Calculated properties

1. short-circuited Mo(110)/Hf0.5Zr0.5O2(001)/Mo(110) capacitor with a polar Pca2_1 film, 8 cation planes thick, ordered alloy, bcc Mo strained to fit the film, abrupt single-domain model, polarization counted from cubic fluorite, with 1/2 O removed and 1/2 F added for each outermost cation at its top interface, polarized away from the top interface: RPBE on r²SCAN+rVV10 geometries (remark: not checked against measurements) shift of the top interface's electron barrier from the stoichiometric interface's -0.08 eV
2. a shorted capacitor of wurtzite Al0.67Sc0.33N (0001) between Pt(111) electrodes, 8 cation planes thick, ordered alloy with zigzag chains of the rarer cation, fcc Pt strained to fit the film, abrupt single-domain model, with 1/3 H added for each outermost cation at its top interface, polarized away from the top interface: r²SCAN+rVV10 (remark: not checked against measurements) shift of the top interface's electron barrier from the stoichiometric interface's 0.13 eV
3. a shorted capacitor of polar (Pca21) Hf0.5Zr0.5O2 (111) between Ru(0001) electrodes, 6 cation planes thick, ordered alloy, hcp Ru strained to fit the film, abrupt single-domain model, polarization counted from cubic fluorite, with 1/2 O removed and 1/2 N added for each outermost cation at its top interface, polarized away from the top interface: TASK on r²SCAN+rVV10 geometries (remark: not checked against measurements) shift of the top interface's electron barrier from the stoichiometric interface's -0.18 eV
4. short-circuited W(110)/Hf0.5Zr0.5O2(001)/W(110) capacitor with a polar Pca2_1 film, 8 cation layers thick, ordered alloy, bcc W strained to match the film, abrupt interfaces, single domain, polarization relative to cubic fluorite, 1/2 extra O per outermost cation at the top interface, P pointing away from that interface: LDA on r²SCAN+rVV10 geometries (remark: not checked against measurements) shift of the top interface's electron barrier from the stoichiometric interface's 0.05 eV
5. a shorted capacitor of polar (Pca21) Hf0.5Zr0.5O2 (001) between Ti-ended TiN(111) electrodes, 8 cation planes thick, ordered alloy, rock-salt TiN strained to fit the film, abrupt single-domain model, polarization counted from cubic fluorite, with 1 O added for each outermost cation at its top interface, polarized away from the top interface: LDA on r²SCAN+rVV10 geometries (remark: not checked against measurements; the film became distorted at an interface; the reference film became distorted at an interface) shift of the top interface's electron barrier from the stoichiometric interface's 0.57 eV
6. tetragonal (P4mm) PbTiO3(001) sandwiched between short-circuited Pt(001) electrodes, 17 cation planes thick, ending in PbO, fcc Pt strained to fit the film, abrupt single-domain model, with La in place of all the outermost cations at its top interface, polarized toward the top interface: PBEsol on r²SCAN+rVV10 geometries (remark: not checked against measurements; carriers spilled into the film in r2SCAN+rVV10, so barriers and fields reflect a pinned band edge, not the interface) shift of the top interface's electron barrier from the stoichiometric interface's -1.13 eV
7. shorted thin-film capacitor of wurtzite-structured Al0.67Sc0.33N(0001) with Ti-terminated TiN(111) as top and bottom electrodes, 8 cation planes thick, ordered alloy with zigzag chains of the rarer cation, rock-salt TiN strained to fit the film, abrupt single-domain model, with 2/3 N added for each outermost cation at its top interface, polarized toward the top interface: PBEsol on r²SCAN+rVV10 geometries (remark: not checked against measurements; the electrode is strained by up to 5.6%) shift of the top interface's electron barrier from the stoichiometric interface's -0.04 eV